First-principles data

Task: estimate the WC result for BaMgC$_2$N$_4$ in R$\bar{3}$m, #166.
Answer: computed minimum direct band gap 2.633 eV

Q: What does DFT-HSE06 give for Sc$_6$LuGaO in F$\bar{4}$3m, #216?
A: The computed VBM–CBM gap is 0.0 eV.

Task: estimate the DFT-r2SCAN result for La$_2$Au$_6$Zn in P$\bar{3}$m1, #164.
Answer: bulk modulus B 95 GPa

Task: estimate the SevenNet-0 (machine-learned potential) result for Nb$_2$Ta$_4$Mo$_3$ in P$\bar{3}$m1, #164.
Answer: V/N 17 A^3/atom